DFT results

Crystal & Symmetry & Case & Theory & Mean electron effective mass [electron masses] \\
\hline
MgCN$_2$ & R$\bar{3}$m & - & r2SCAN+rVV10 & 0.94 \\
K$_3$SbO$_4$ & P$\bar{4}$3n & -4.5% (001) biaxial strain, out-of-plane dimension fixed & GGA-PBEsol & 0.49 \\
In$_2$Ga$_2$GeO$_8$ & C2/m & -3% (001) biaxial strain, out-of-plane dimension fixed & PBEsol+D3 & 0.26 \\
AgCdPS$_4$ & I$\bar{4}$ & - & HSE & 0.28 \\